Compound; Space group; Case; Theory; Formation energy [eV per atom]
AsP₅; Cm; ultrathin sheet, 1-layer; r²SCAN+D3(BJ); 0.14